Simulation summary

According to r2SCAN+rVV10, a 2-atom Cu cluster on θ-TaN(0001), with a full layer of NH in the places of the next N (unreacted with the surface) (remark: this method missed its lab check; the program warned about an electronic state; the slab's magnetism may be an artefact; an idealized termination) has an energy change on going from the flat-lying to the heaped or upright form of 0.17 eV. At the r2SCAN+rVV10 level, a 5-atom Zn cluster on CH3-terminated Si(111), with one CH3 per top-layer Si atom (unreacted with the surface) (remark: this method missed its lab check) shows an energy change on going from the flat-lying to the heaped or upright form of -0.46 eV. At the r2SCAN+rVV10 level, Bi_4 cluster on monolayer MoSe2 (unreacted with the surface) (remark: this method missed its lab check; the flat form isn't level) shows an energy change on going from the flat-lying to the heaped or upright form of -1.51 eV. According to DFT (PBEsol), the Al_4 cluster on α-cristobalite SiO2(101) (2.4 OSiMe3/nm², 2.4 OH/nm²) (unreacted with the surface) (remark: the same calculation in r2SCAN+rVV10 missed its lab check; may include a change of the surface itself; an atom lies within the surface; rests on an intact structure that is metastable against reacting with the surface; the flat form isn't level) has an energy change on going from the flat-lying to the heaped or upright form of -0.49 eV. According to r2SCAN+rVV10, a 5-atom magnesium cluster supported on bare β-Si3N4(0001) (unreacted with the surface) (remark: this method missed its lab check; an atom lies within the surface; the surface is metastable, as it has a lower form; the flat form isn't level) has an energy change on going from the flat-lying to the heaped or upright form of 1.27 eV. According to RPBE, a 5-atom Zn cluster on W(110), with half a layer of O in threefold hollows (2×1) (unreacted with the surface) (remark: the same calculation in r2SCAN+rVV10 missed its lab check; a larger cell may hold a lower, longer shape; the flat form isn't level) has an energy change on going from the flat-lying to the heaped or upright form of 0.17 eV. At the HSE06+D3(BJ)//r2SCAN+rVV10 level, Bi2 cluster on freestanding monolayer MoS2 with one in 16 top S atoms missing (unreacted with the surface) (remark: the same calculation in r2SCAN+rVV10 missed its lab check; the flat form isn't level) shows an energy change on going from the flat-lying to the heaped or upright form of 0.12 eV. At the rev-vdW-DF2 level, Ir3 cluster adsorbed on the clean (-111) surface of monoclinic ZrO2 (unreacted with the surface) (remark: the same calculation in r2SCAN+rVV10 missed its lab check; rests on an intact structure that is metastable against reacting with the surface) shows an energy change on going from the flat-lying to the heaped or upright form of -0.78 eV.